Formula; Space group; Method; Remark; DOS near EF (about ±0.2 eV) [states/eV per atom]
Hf3Ru2; P63/m; r2SCAN; doubtful; 0.672